First-principles data

According to r2SCAN, SnTi2CaSrO8 in Cm, no. 8 (remark: doubtful) has a m_e* of 2.34 m₀.
At the PBEsol level, Ir2MnTa in I-4m2, no. 119 (remark: not the ground state) shows a polycrystalline P-wave velocity of 4.957 km/s, a transverse elastic wave velocity in the polycrystal of 2.690 km/s and a Debye temperature Θ_D from the average sound velocity of 368.7 K.